Calculated properties

Calculations on Pb3ZnTe4 (P-43m, no. 215) with SevenNet-l3i5+D3(BJ) (machine-learned potential) (remark: doubtful: the cell and its end members may not have kept one structure) yield an enthalpy of mixing ΔH_mix from the F-43m end members ZnTe and PbTe of 6.546 meV/atom.